Calculated properties

DFT (PBEsol) gives ordered Mg0.375Zn0.625O (P3m1, trigonal) (under uniaxial strain of +1% in the [1-100] direction) a m_e* of 0.24 m₀.
DFT (LDA) gives B2NP (P-6m2, hexagonal) a m_e* of 0.08 m₀.
PBE+D3(BJ) gives ordered W0.25Mo0.75S2 (P-6m2, hexagonal) (under uniaxial strain of -1.5% in the [11-20] direction) (remark: doubtful) a m_e* of 0.57 m₀.
DFT (PBEsol) predicts that ferroelectric lithium niobate (R3c, rhombohedral) (remark: doubtful) has a m_e* of 1.31 m₀.
DFT (PBEsol) predicts that NaBaZrBiO6 (F-43m, cubic) has a m_e* of 0.34 m₀.
GLLB-SC predicts that Ga6AlInP8 (Pm, monoclinic) (under uniaxial strain of +1.6% in the [010] direction) has a m_e* of 0.17 m₀.
DFT (r2SCAN) predicts that BiCuSeO (P4/nmm, tetragonal) (-3% (110) biaxial strain, out-of-plane dimension fixed) (remark: doubtful) has a m_e* of 0.24 m₀.
AM05 gives Li2TaNbO6 (R3) (+2.4% biaxial strain in the (0001) plane, other dimensions held) a m_e* of 1.14 m₀.
DFT (PBEsol) gives BaPbSn2O6 (Amm2, orthorhombic) a m_e* of 0.23 m₀.
DFT (LDA) predicts that CuGaCl4 (C2/m, monoclinic) has a m_e* of 0.56 m₀.
DFT (r2SCAN) gives TiHf2O6 (C222, orthorhombic) a m_e* of 1.46 m₀.
MS2 gives gallium(II) sulfide (GaS) (R3m, rhombohedral) a m_e* of 0.45 m₀.